Simulation summary

According to RPBE//r2SCAN+rVV10, dichlorodimethylsilane adsorbed on bare TiN(100) (1.16 nm² cell) (remark: not checked against measurements) has a molecular adsorption energy (negative if bound) of 0.30 eV.
According to harmonic transition-state theory on r2SCAN+rVV10//rev-vdW-DF2, *CH₃CH(CH₃)C(CH₃)CH₃ → *CH₃C(CH₃)C(CH₃)CH₃ + *H over Ru(0001) (remark: the same calculation in rev-vdW-DF2 missed its lab check on barriers; no saddle, as the path falls straight to the products) has a log10 of the forward rate constant in s⁻¹ (200 °C) of 11.8, a log10 of the forward rate constant in s⁻¹ (300 °C) of 12.1, a log10 of the forward rate constant in s⁻¹ (400 °C) of 12.4 and a log10 of the backward rate constant in s⁻¹ (300 °C, per site at unit coverages) of 5.5.